compound	symmetry	case	method	remark	result
Zr2Ag2Ga3Sn	Fmmm	-	SevenNet-0 (machine-learned potential)	doubtful: it relaxed to a cell whose proportions differ from the given one's by over 8%	Hill shear modulus 25.53 GPa; modulus of elasticity (Hill average) 70.10 GPa; Poisson's ratio (Voigt–Reuss–Hill average) 0.373; longitudinal wave velocity of the polycrystalline aggregate 3.985 km/s; transverse wave speed cT in a polycrystalline solid 1.794 km/s; θD^el 225.8 K
Ti6ZnGa	Pm-3	-	PET-OMat-S (machine-learned potential)	-	Hill shear modulus 66.52 GPa; modulus of elasticity (Hill average) 166.7 GPa; elastic stiffness c11 240.3 GPa; elastic stiffness c12 48.76 GPa; elastic stiffness c44 51.94 GPa; Poisson's ratio (Voigt–Reuss–Hill average) 0.253
PtAgCu2	Pmm2	-	EAM (force field)	-	Hill shear modulus 39.02 GPa; modulus of elasticity (Hill average) 107.4 GPa; Poisson's ratio (Voigt–Reuss–Hill average) 0.376; longitudinal wave velocity of the polycrystalline aggregate 3.909 km/s; transverse wave speed cT in a polycrystalline solid 1.744 km/s; θD^el 243.6 K
ScTaPd6	Cmmm	-	PET-OMat-S (machine-learned potential)	-	Hill shear modulus 85.99 GPa; modulus of elasticity (Hill average) 219.5 GPa; maximum zone-centre vibrational frequency of the computational cell 218.2 1/cm; energy relative to the ordered P4/mmm structure -4.037 meV atom⁻¹; Poisson's ratio (Voigt–Reuss–Hill average) 0.276; longitudinal wave velocity of the polycrystalline aggregate 4.934 km/s
C6H18B3Cl6N3Si3	R3c	-	r²SCAN+D3(BJ)	-	Hill shear modulus 4.98 GPa; modulus of elasticity (Hill average) 12.74 GPa; elastic stiffness c11 19.29 GPa; elastic stiffness c12 7.47 GPa; elastic stiffness c13 5.13 GPa
Ta2Pd	I4/mcm	-	PET-OMat-S (machine-learned potential)	-	Hill shear modulus 68.03 GPa; modulus of elasticity (Hill average) 183.6 GPa; elastic stiffness c11 301.4 GPa; elastic stiffness c12 176.9 GPa; elastic stiffness c13 126.0 GPa; elastic stiffness c33 371.6 GPa
Ba2Fe2OSe2F2	I4/mmm	-	CHGNet 0.3.0 (machine-learned potential)	-	Hill shear modulus 17.11 GPa; modulus of elasticity (Hill average) 46.13 GPa; elastic stiffness c11 79.87 GPa; elastic stiffness c12 50.71 GPa; elastic stiffness c13 38.28 GPa; elastic stiffness c33 56.07 GPa
PbMnWO6	P312	same cell size and shape as BaMnWO6	PBEsol	-	Hill shear modulus 36.46 GPa; modulus of elasticity (Hill average) 94.60 GPa; elastic stiffness c11 187.0 GPa; elastic stiffness c12 79.72 GPa; elastic stiffness c13 34.48 GPa; elastic stiffness c33 91.84 GPa
K3Na2Br5	I4/mmm	-	MACE-MPA-0 (machine-learned potential)	-	Hill shear modulus 8.34 GPa; modulus of elasticity (Hill average) 21.31 GPa; elastic stiffness c11 26.03 GPa; elastic stiffness c12 13.06 GPa; elastic stiffness c13 8.11 GPa; elastic stiffness c33 33.00 GPa
CrTa4NbSi6	P2/m	-	PET-OMat-S (machine-learned potential)	-	Hill shear modulus 36.08 GPa; modulus of elasticity (Hill average) 99.10 GPa; Poisson's ratio (Voigt–Reuss–Hill average) 0.373; longitudinal wave velocity of the polycrystalline aggregate 4.542 km/s; transverse wave speed cT in a polycrystalline solid 2.042 km/s; θD^el 268.9 K
Y5Cu4Al	P4/mmm	on the lattice of Sc5Cu4Al	PET-OMat-S (machine-learned potential)	-	Hill shear modulus 46.46 GPa; modulus of elasticity (Hill average) 125.8 GPa; elastic stiffness c11 181.6 GPa; elastic stiffness c12 120.4 GPa; elastic stiffness c13 130.0 GPa; elastic stiffness c33 170.4 GPa
Li2SnS2Se	Cmc21	-	PET-OMAD-S+D3(BJ) (machine-learned potential)	-	Hill shear modulus 13.50 GPa; modulus of elasticity (Hill average) 35.90 GPa; Poisson's ratio (Voigt–Reuss–Hill average) 0.329; longitudinal wave velocity of the polycrystalline aggregate 3.886 km/s; transverse wave speed cT in a polycrystalline solid 1.960 km/s; θD^el 234.6 K